Q: What does B3PW91 give for C14F8S2 (P2_1/c)?
A: The theoretical Eg (direct) is 4.093 eV.

Q: What does DFT-PBEsol give for CdPbS2 (P3m1) (at 2 GPa) (remark: doubtful)?
A: The hole eff. mass (directional harmonic avg.) is 0.620 m_0.

Task: estimate the r2SCAN+rVV10 result for AlBMn (Cmmm).
Answer: formation energy per atom -0.3 eV per atom

Task: estimate the AM05 result for LaRuVSi2 (I-4m2).
Answer: total magnetic moment per atom 0.1 μB/atom

As measured, unstrained CrN (orthorhombic, Pnma) has an ordered moment of 2.4 μB (for Cr).
Q: What does DFT (LDA) give for CrN (I4/mmm) (-3% uniaxial strain along [100], other dimensions held)?
A: The density of states N(E) averaged over approximately EF ± 0.4 eV is 0.792 states/eV per atom and the highest spin magnetic moment among all atomic sites is 1.889 Bohr magnetons.

Q: What does SG4 give for Sr2HfTiO6 (I4/m) (+1.5% shear strain between [001] and [110]) (remark: doubtful)?
A: The hole eff. mass (directional harmonic avg.) is 1.741 m_0.

Q: What does r2SCAN50 give for Mg2STe (Pmc2_1)?
A: The theoretical bandgap energy is 5.3 eV.

Task: estimate the mTASK result for Al3Ga5SSe7 (P3m1) (at 1.5 GPa).
Answer: hole eff. mass (directional harmonic avg.) 1.173 m_0

Q: What does DFT-PBEsol give for PbW3 (Pm-3n)?
A: The volume is 17 Å³ per atom.

Task: estimate the DFT-r2SCAN result for CuNbO3 (P2_1/c) (-0.8% biaxial strain in the (100) plane).
Answer: lattice parameter a 5.697 angstrom, lattice constant b 5.086 angstrom, c 7.628 angstrom, crystallographic density Dx 6.167 g/cm^3, average nearest-neighbor distance 1.919 angstrom and minimum distance from Nb to its nearest neighbors 1.891 angstrom

Q: What does BLYP give for γ-AlTi (P4/mmm) (+1.5% shear strain between [110] and [001])?
A: The density of states N(E) averaged over approximately EF ± 0.2 eV is 0.926 states/eV per atom, the average Fermi velocity is 3.594 10⁵ m/s, the energy relative to the unstrained structure is 1.120 meV per atom and the shear component of the stress tensor is 1.417 GPa.

Q: What does DFT (LDA) give for Fe3Ni2PdPt2 (Pmmm)?
A: The theoretical bandgap energy is 0.0 eV.

Task: estimate the LAK result for Ge3SiSn4 (R3m) (+1.5% uniaxial strain along [0001]).
Answer: density of states N(E) averaged over approximately EF ± 0.2 eV 0.096 states/eV per atom, energy relative to the unstrained structure 2.069 meV per atom and uniaxial stress (+ tensile, − compressive) 1.417 GPa

Task: estimate the DFT-r2SCAN result for Cd4SSeTe2 (C2/m).
Answer: formation energy per atom -0.5 eV per atom

Q: What does DFT-r2SCAN give for BaV5O8 (P4/m)?
A: The volume is 11 Å³ per atom.

Q: What does SevenNet-0 (machine-learned potential) give for O6RuSr2Y (P4/mmm)?
A: The volume is 15 Å³ per atom.